DFT results

DD-PBE0 on HSE06 geometries predicts that the O_{i}–Zr_{Hf} pair in o-hafnium(IV) oxide [Pca21] (charge -1, spin 1/2, about C1 symmetry, nucleus: Hf with 8 O at 2.02 to 2.88 Å, 2.88 Å from the atom with the most spin) (remark: this charge is never the stable one; the electron may be partly the host's own; the isotropic part lacks core polarization) has an isotropic hyperfine coupling constant of ¹⁷⁷Hf of -6.91 MHz and a ¹⁷⁷Hf dipolar HFC A_dip (A∥ = A_iso + 2A_dip) of -0.30 MHz.